Computed values

Compound & Space group & Theory & Result \\
\hline
Ba$_5$Bi$_2$O$_{11}$ & No. 5 & r2SCAN+SOC & spin splitting of the valence band 0.00 meV; spin-orbit-induced spin splitting in the conduction band 0.00 meV \\
SiPN3 & Cc & r2SCAN+SOC & spin splitting of the valence band 0.00 meV; spin-orbit-induced spin splitting in the conduction band 0.00 meV \\
yttrium oxysulphate & No. 15 & r2SCAN+SOC & spin splitting of the valence band 0.00 meV; spin-splitting coefficient α$_{VB}$ 0.00 eV Å; spin-orbit-induced spin splitting in the conduction band 0.00 meV; conduction band spin splitting parameter α$_c$ 0.00 eV Å \\
Rb2SrAs2O7 & C2/c & r2SCAN+SOC & spin splitting of the valence band 0.00 meV; spin-splitting coefficient α$_{VB}$ 0.00 eV Å; spin-orbit-induced spin splitting in the conduction band 0.00 meV; conduction band spin splitting parameter α$_c$ 0.00 eV Å \\
molybdic anhydride & No. 173 & r2SCAN+SOC & spin splitting of the valence band 12 meV; spin-orbit-induced spin splitting in the conduction band 0.00 meV; conduction band spin splitting parameter α$_c$ 0.07 eV Å \\
B$_2$KO$_6$Ta & No. 31 & r2SCAN+SOC & spin splitting of the valence band 0.00 meV; spin-splitting coefficient α$_{VB}$ 0.06 eV Å; spin-orbit-induced spin splitting in the conduction band 41 meV; conduction band spin splitting parameter α$_c$ 0.29 eV Å \\
Ba5In2As6 & Pbam & r2SCAN+SOC & spin splitting of the valence band 0.00 meV; spin-splitting coefficient α$_{VB}$ 0.00 eV Å; spin-orbit-induced spin splitting in the conduction band 0.00 meV; conduction band spin splitting parameter α$_c$ 0.00 eV Å \\
BCl$_4$Fr & No. 31 & r2SCAN+SOC & spin splitting of the valence band 28 meV; spin-orbit-induced spin splitting in the conduction band 0.00 meV \\
K2TiH2F8 & P21/c & r2SCAN+SOC & spin splitting of the valence band 0.00 meV; spin-splitting coefficient α$_{VB}$ 0.00 eV Å; spin-orbit-induced spin splitting in the conduction band 0.00 meV; conduction band spin splitting parameter α$_c$ 0.00 eV Å \\
Rb2SnTe2S & P-1 & r2SCAN+SOC & spin splitting of the valence band 0.00 meV; spin-splitting coefficient α$_{VB}$ 0.00 eV Å; spin-orbit-induced spin splitting in the conduction band 0.00 meV; conduction band spin splitting parameter α$_c$ 0.00 eV Å \\
InO$_3$Ta & No. 12 & r2SCAN+SOC & spin splitting of the valence band 0.00 meV; spin-splitting coefficient α$_{VB}$ 0.00 eV Å; spin-orbit-induced spin splitting in the conduction band 0.00 meV; conduction band spin splitting parameter α$_c$ 0.00 eV Å \\
Ba3In2As4 & C2/c & r2SCAN+SOC & spin splitting of the valence band 0.00 meV; spin-splitting coefficient α$_{VB}$ 0.00 eV Å; spin-orbit-induced spin splitting in the conduction band 0.00 meV; conduction band spin splitting parameter α$_c$ 0.00 eV Å \\
Ag$_6$MgS$_4$ & No. 137 & r2SCAN+SOC & spin splitting of the valence band 0.00 meV; spin-splitting coefficient α$_{VB}$ 0.00 eV Å; spin-orbit-induced spin splitting in the conduction band 0.00 meV; conduction band spin splitting parameter α$_c$ 0.00 eV Å \\
ordered Rb$_{0.5}$K$_{0.5}$NaO & No. 164 & r2SCAN+SOC & spin splitting of the valence band 0.00 meV; spin-splitting coefficient α$_{VB}$ 0.00 eV Å; spin-orbit-induced spin splitting in the conduction band 0.00 meV; conduction band spin splitting parameter α$_c$ 0.00 eV Å \\
BaLi$_2$SnTe$_4$ & No. 121 & r2SCAN+SOC & spin splitting of the valence band 2 meV; spin-splitting coefficient α$_{VB}$ 0.11 eV Å; spin-orbit-induced spin splitting in the conduction band 0.00 meV \\
HNaSb$_2$Sr$_3$ & No. 71 & r2SCAN+SOC & spin splitting of the valence band 0.00 meV; spin-splitting coefficient α$_{VB}$ 0.00 eV Å; spin-orbit-induced spin splitting in the conduction band 0.00 meV; conduction band spin splitting parameter α$_c$ 0.00 eV Å \\
protactinium(V) oxybromide & No. 12 & r2SCAN+SOC & spin splitting of the valence band 0.00 meV; spin-splitting coefficient α$_{VB}$ 0.00 eV Å; spin-orbit-induced spin splitting in the conduction band 0.00 meV; conduction band spin splitting parameter α$_c$ 0.00 eV Å \\
CsPbLaO3 & P21/m & r2SCAN+SOC & spin splitting of the valence band 0.00 meV; spin-splitting coefficient α$_{VB}$ 0.00 eV Å; spin-orbit-induced spin splitting in the conduction band 0.00 meV; conduction band spin splitting parameter α$_c$ 0.00 eV Å \\
CoGe$_2$RhV$_2$ & No. 6 & r2SCAN+SOC & spin splitting of the valence band 0.00 meV; spin-orbit-induced spin splitting in the conduction band 0.00 meV \\
ordered Cs$_{0.5}$Rb$_{0.5}$GaBr$_4$ & No. 148 & r2SCAN+SOC & spin splitting of the valence band 0.00 meV; spin-splitting coefficient α$_{VB}$ 0.00 eV Å; spin-orbit-induced spin splitting in the conduction band 0.00 meV; conduction band spin splitting parameter α$_c$ 0.00 eV Å \\
Cs$_2$InKSb$_2$ & No. 72 & r2SCAN+SOC & spin splitting of the valence band 0.00 meV; spin-splitting coefficient α$_{VB}$ 0.00 eV Å; spin-orbit-induced spin splitting in the conduction band 0.00 meV; conduction band spin splitting parameter α$_c$ 0.00 eV Å \\
C$_{15}$H$_8$BrCl$_2$FO & No. 7 & r2SCAN+SOC & spin splitting of the valence band 2 meV; spin-orbit-induced spin splitting in the conduction band 1 meV \\
O$_7$Pt$_2$Y$_2$ & No. 227 & r2SCAN+SOC & spin splitting of the valence band 0.00 meV; spin-splitting coefficient α$_{VB}$ 0.00 eV Å; spin-orbit-induced spin splitting in the conduction band 0.00 meV; conduction band spin splitting parameter α$_c$ 0.00 eV Å \\
BiCuO$_2$ & No. 194 & r2SCAN+SOC & spin splitting of the valence band 0.00 meV; spin-splitting coefficient α$_{VB}$ 0.00 eV Å; spin-orbit-induced spin splitting in the conduction band 0.00 meV; conduction band spin splitting parameter α$_c$ 0.00 eV Å \\
As$_2$O$_8$RaZr & No. 12 & r2SCAN+SOC & spin splitting of the valence band 0.00 meV; spin-splitting coefficient α$_{VB}$ 0.00 eV Å; spin-orbit-induced spin splitting in the conduction band 0.00 meV; conduction band spin splitting parameter α$_c$ 0.00 eV Å \\
F$_2$OSeY$_2$ & No. 176 & r2SCAN+SOC & spin splitting of the valence band 0.00 meV; spin-splitting coefficient α$_{VB}$ 0.00 eV Å; spin-orbit-induced spin splitting in the conduction band 0.00 meV; conduction band spin splitting parameter α$_c$ 0.00 eV Å \\
GaLiO$_6$Si$_2$ & No. 14 & r2SCAN+SOC & spin splitting of the valence band 0.00 meV; spin-splitting coefficient α$_{VB}$ 0.00 eV Å; spin-orbit-induced spin splitting in the conduction band 0.00 meV; conduction band spin splitting parameter α$_c$ 0.00 eV Å \\
AgBiP$_2$S$_6$ & No. 2 & r2SCAN+SOC & spin splitting of the valence band 0.00 meV; spin-splitting coefficient α$_{VB}$ 0.00 eV Å; spin-orbit-induced spin splitting in the conduction band 0.00 meV; conduction band spin splitting parameter α$_c$ 0.00 eV Å \\
Ac$_3$N$_5$O$_2$Ta$_2$ & No. 139 & r2SCAN+SOC & spin splitting of the valence band 0.00 meV; spin-splitting coefficient α$_{VB}$ 0.00 eV Å; spin-orbit-induced spin splitting in the conduction band 0.00 meV; conduction band spin splitting parameter α$_c$ 0.00 eV Å \\
ordered K$_{0.75}$Na$_{0.25}$TlBr$_2$ & No. 166 & r2SCAN+SOC & spin splitting of the valence band 0.00 meV; spin-splitting coefficient α$_{VB}$ 0.00 eV Å; spin-orbit-induced spin splitting in the conduction band 0.00 meV; conduction band spin splitting parameter α$_c$ 0.00 eV Å \\
Sn$_2$Te$_3$ & No. 2 & r2SCAN+SOC & spin splitting of the valence band 0.00 meV; spin-splitting coefficient α$_{VB}$ 0.00 eV Å; spin-orbit-induced spin splitting in the conduction band 0.00 meV; conduction band spin splitting parameter α$_c$ 0.00 eV Å \\
BiCuS3 & Pnma & r2SCAN+SOC & spin splitting of the valence band 0.00 meV; spin-splitting coefficient α$_{VB}$ 0.00 eV Å; spin-orbit-induced spin splitting in the conduction band 0.00 meV; conduction band spin splitting parameter α$_c$ 0.00 eV Å \\